Calculated properties

Calculations on (111) cleavage through a layer of interstitial O in cubic copper (Fm-3m) (4.52 O atoms/nm² (1 per 4 primitive surface cells), charge-neutral supercell, cleaved between atomic layers 2.06 Å apart) with r2SCAN+rVV10 on r2SCAN geometries (remark: not checked against measurements) yield a change in the work of rigid separation from the pure host value, per oxygen atom of -1.40 eV, a maximum traction under rigid separation (estimated at the r2SCAN peak-traction opening) of 17.5 GPa and a peak traction change Δσ_max/σ_max,0 relative to the pure crystal (estimated at the r²SCAN peak opening) of -27.2 %.
Calculations on the gas-phase reaction Ti(NMe2)4(C2H4) → Ti(NMe2)4 + C2H4 with r2SCAN-D4//PBE0-D3(BJ) (remark: not checked against measurements; a ligand is only loosely held) yield a BDE at 298 K of 10.3 kJ mol⁻¹.
With r2SCAN + T-matrix and Boltzmann transport, we obtain for the point defect F_{O} in rhombohedral indium gallium zinc oxide (R3m) (ordered model, O site with 1 Ga and 3 Zn neighbors, q = +1, defect density 1e20 cm⁻³, without phonon-carrier scattering) (remark: this method missed its lab check on dopants that give free carriers; the defect's scattering is probably a little low; the real, disordered material conducts heat much less well) a 300 K lattice thermal conductivity k⊥c of 23.7 W m⁻¹ K⁻¹ and a κph(300 K) along c of 17.2 W m⁻¹ K⁻¹.
With r2SCAN + Boltzmann transport with a constant mean free path, we obtain for tetragonal HfAg (P4/nmm) (structure optimized with r2SCAN) (remark: this method missed its lab check) a Hall carrier density at 295 K from the absolute value of the average Hall coefficient of 5.36 ×10²² cm⁻³ and a Hall mobility per nm of mean free path at 295 K of 0.844 cm²/(V s).
With DFT-HSE06, we obtain for interstitial H in amorphous In-Ga-Zn oxide (In:Ga:Zn = 3:1:1) (mean over sites) (remark: a learned potential made the glass; not checked against measurements; in r2SCAN it would probably ionise first at some sites) a lowest elementary-step migration energy of metal-bound H to another metal, charge -1 of 0.75 eV.
With r2SCAN + SOC + Boltzmann transport with a constant relaxation time, we obtain for orthorhombic Y5Ge4 (Cmce) (relaxed using the r2SCAN functional, b the shortest axis and a the longest) (remark: the same calculation in r2SCAN missed its lab check on Hall coefficients for a constant mean free path; so anisotropic that a polycrystal's value can lie far from the mean) a 295 K ordinary Hall coeff. (low field, B along a, − for electrons, + for holes) of 15.7 ×10⁻¹⁰ m³/C, an ordinary low-field Hall coefficient RH for B ∥ b at 295 K (negative for electrons) of 2.79 ×10⁻¹⁰ m³/C, an initial slope dρ_H/dB of the ordinary Hall resistivity at 295 K for B ∥ c (negative if electron-like) of 7.74 ×10⁻¹⁰ m³/C and an ordinary Hall coefficient R0 in the weak-field limit at 295 K, averaged over directions (negative for electron-like carriers) of 8.76 ×10⁻¹⁰ m³/C.
With rev-vdW-DF2, we obtain for S-substitutional Bi in freestanding ML 1T-HfS2 (remark: not checked against measurements) an E_f (q = 0) vs. solid Bi and α-S of 3.47 eV.
With RPBE//rev-vdW-DF2, we obtain for C–H bond cleavage in adsorbed cyclopentadienyl to give cyclo[CCHCHCHCH]* + H* on Co/Si-terminated CoSi2(110) (remark: not checked against measurements) a reaction energy at infinite separation of the adsorbed species of 0.31 eV.
Calculations on gaseous SiH(NH2)3 (name: triaminosilane) with B2GP-PLYP-D3(BJ)//ωB97X-D3(BJ) (remark: not checked against measurements) yield a VIE of 9.26 eV and a first adiabatic ionization energy of 8.70 eV.
Calculations on the elementary step CN_ads → C_ads + N_ads at the Si-terminated NbSi2(10-12) surface with rev-vdW-DF2 (remark: this method missed its lab check; the surface itself rearranges; a much lower path may exist) yield an activation barrier relative to the adsorbed reactant of 1.47 eV.
With r2SCAN+rVV10, we obtain for the etch step *AlF2 + HF(g) → *AlF2-F + H (on 1 O) (HF splitting its H-F bond) on fluorinated α-Al2O3(0001), with 5.1 terminal F and 5.1 bridging F per nm² (1.37 nm² cell) an energy of the highest occupied state of the initial slab, referenced to vacuum of -10.28 eV, a vacuum-referenced lowest unoccupied eigenvalue of the slab prior to the step of -3.75 eV and a change Δp in the outward component of the cell's electric dipole moment from the starting surface to the activated complex of 0.09 e Å.
Calculations on an O atom (bonded to 2 Hf at 2.02 to 2.17 Å and 1 W at 2.07 Å; 2.5 Å from the defect's centre; 1.9 Å into the orthorhombic Hf0.5Zr0.5O2 from the electrode's outer plane that the polarization points away from) at interstitial O (in the electrode's outer plane that the polarization points away from) in a stack of W(001)/o-Hf0.5Zr0.5O2/W(001) heterostructure with excess O at an areal density of 6.0 nm⁻² with DFT-r2SCAN (remark: one small model of the interface; the stack has a lower, rebuilt form) yield a Bader partial charge q of oxygen (ground state) of -1.28 e and a number of screening electrons drawn onto the core-hole atom in states within roughly 1 eV of the Fermi energy of -0.02.